Calculated properties

Formula	Space group	System	Functional	Remark	Result
monoclinic K₂AcLaS₄	P2/m	barium atom occupying a lanthanum lattice site (Ba_La), 1/4 substitution	r2SCAN+rVV10	doubtful: the moment doesn't fit the electron count, so bands are partly filled on this k-mesh	M_tot per cell 0.734 μ_B; maximum spin magnetic moment on a single atom 0.096 μ_B
monoclinic NaCdSbS₃	C2/c	-	DFT-PBEsol	-	volume per atom 22.4 Å³ per atom